[r²SCAN+U] MnCrTeO₆ (space group C2/c): volume = 10.7 Å³/atom
[r2SCAN] La₆In₂Sb (space group P-62m): D(EF) with spin-orbit interaction = 0.84 per eV per atom